| formula | space group | functional | result |
|---|---|---|---|
| HfTi2N3 | Immm | PBEsol | ΔH_mix relative to HfN (Fm-3m) and TiN (Fm-3m) 22.88 meV per atom; Hill-averaged Poisson ratio 0.239; polycrystalline longitudinal sound velocity 7.803 km/s; shear sound speed (polycrystalline) 4.569 km/s; Debye temperature derived from elastic moduli 698.5 K |
| Hf2TiN3 | Immm | PET-MAD-S 1.6 (machine-learned potential) | ΔH_mix relative to HfN (Fm-3m) and TiN (Fm-3m) 3.000 meV per atom |